compound & case & functional & calculated band gap [eV] & experiment \\
\hline
B1 yttrium mononitride (001) surface & 7.3 Å thin film & PBEsol & 0.23 & bulk YN (Fm-3m): band gap 1.5 eV \\